Compound, Symmetry, Method, Formation energy [eV/atom], observed
Ni12P5, "I4/m, tetragonal", r²SCAN, -0.48, -
Hf4ZnN2, "P6_3/mmc, hexagonal", r²SCAN, -1.18, -
Na2HfCl6 (sodium hexachlorohafnate), "R-3, rhombohedral", r2SCAN+rVV10, -2.19, Na2HfCl6 (phase not stated): formation enthalpy -1857 kJ/mol (298 K)
pyrite-type ZnSe2, Pa-3, HSE, -0.45, -
Ba2Rh2In, "C2/c, monoclinic", r2SCAN+rVV10, -0.41, -
BiCuSb14Te24, Cm, r2SCAN+rVV10, -0.12, -
MgPt2Ge, "P6_3/mmc, hexagonal", r²SCAN, -0.65, -
Hf2Nb2C3, "R-3m, rhombohedral", r²SCAN, -0.87, -